| Crystal | Symmetry | Case | Functional | Remark | Result |
|---|---|---|---|---|---|
| Cu2CdSiSe2S2 | Pmn21 | S vacancy | the study of a defect in HSE06 (with r2SCAN+rVV10's lattice and size correction) | - | defect acceptor charge transition level (CTL) relative to EV from the HSE06 hybrid functional 1.45 eV; depth of the deepest anion vacancy level from the nearest band edge (HSE06) 0.46 eV |
| MgCdS2 | I-42d | Cl on S's site | the study of a defect in HSE06 (with r2SCAN+rVV10's lattice and size correction) | - | defect acceptor charge transition level (CTL) relative to EV from the HSE06 hybrid functional 3.26 eV |
| AlN | - | N vacancy | the study of a defect in HSE06 (on r2SCAN's structures) | - | defect acceptor charge transition level (CTL) relative to EV from the HSE06 hybrid functional 4.74 eV; depth of the deepest anion vacancy level from the nearest band edge (HSE06) 1.37 eV; depth of the defect donor level from the conduction band edge (HSE06 hybrid functional) 1.37 eV |
| Mg2In2SeS4 | P-3m1 | F replacing S | the study of a defect in HSE06 (with r2SCAN+rVV10's lattice and size correction) | - | defect acceptor charge transition level (CTL) relative to EV from the HSE06 hybrid functional 0.93 eV; deepest defect energy level above the VBM or below the CBM, whichever is closer (DFT-HSE06) 0.47 eV; F donor level below the conduction band minimum (HSE06) 0.47 eV |
| SrPb2NdGaTi3O12 | P1 | Al on Ti's site | the study of a defect in HSE06 (on r2SCAN's structures) | 4f levels left out | defect acceptor charge transition level (CTL) relative to EV from the HSE06 hybrid functional 0.02 eV; deepest defect energy level above the VBM or below the CBM, whichever is closer (DFT-HSE06) 0.02 eV |
| W(N3)6 | P-3 | H at an interstitial site | the study of a defect in HSE06 (with r2SCAN+rVV10's lattice and size correction) | - | defect acceptor charge transition level (CTL) relative to EV from the HSE06 hybrid functional 2.76 eV; deepest defect energy level above the VBM or below the CBM, whichever is closer (DFT-HSE06) 0.92 eV; interstitial H donor level below the CBM (HSE06) 0.92 eV; E_f(H_i⁺, EF = E_VBM) from HSE06 referenced to H2(g) -1.20 eV |
| ordered ZnSe0.25S0.75 | P-43m | Cl replacing S | the study of a defect in HSE06 (with r2SCAN's lattice and size correction) | - | defect acceptor charge transition level (CTL) relative to EV from the HSE06 hybrid functional 2.98 eV; deepest defect energy level above the VBM or below the CBM, whichever is closer (DFT-HSE06) 0.07 eV; HSE06 donor transition level of the dopant below the conduction-band minimum 0.07 eV |
| SiTeS | P-1 | Te vacancy | the study of a defect in HSE06 (with r2SCAN+rVV10's lattice and size correction) | - | defect acceptor charge transition level (CTL) relative to EV from the HSE06 hybrid functional 2.29 eV; deepest defect energy level above the VBM or below the CBM, whichever is closer (DFT-HSE06) 0.25 eV |
| Ga2Te3 | Cc | Ge on Ga's site | the study of a defect in HSE06 (with r2SCAN+rVV10's lattice and size correction) | - | defect acceptor charge transition level (CTL) relative to EV from the HSE06 hybrid functional 0.66 eV; deepest defect energy level above the VBM or below the CBM, whichever is closer (DFT-HSE06) 0.66 eV; Ge donor level below the conduction band minimum (HSE06) 0.71 eV |